formula & space group & system & theory & remark & ω_max(Γ) [1/cm] \\
\hline
Ti4CoAg intermetallic & P4/mmm & - & EAM (force field) & doubtful: it relaxed to a cell whose proportions differ from the given one's by over 8%; without LO-TO splitting & 285 \\
In3AlGa2N3Sb3 & P31m & - & PET-MAD-S 1.6 (machine-learned potential) & without LO-TO splitting & 691 \\
Mo15Sn2Se19 & R-3c & -3% biaxial strain in the (0001) plane, other dimensions held & r2SCAN & without LO-TO splitting & 316 \\
ordered Y4FeIn0.5Ga2.5 & I4/mmm & - & PBEsol & without LO-TO splitting & 210 \\
C6H23N3NiO7Se & P-1 & - & rVV10 & without LO-TO splitting & 3361 \\
Ba3Sn2O7 (barium tin oxide) & Cmmm & - & MACE-MPA-0 (machine-learned potential) & without LO-TO splitting & 619 \\
Hg2MgTe3 (mercury magnesium telluride) & P-3m1 & - & HISS & without LO-TO splitting & 189 \\
ScTiNi2 intermetallic & P4/mmm & - & PET-OMat-S (machine-learned potential) & without LO-TO splitting & 260 \\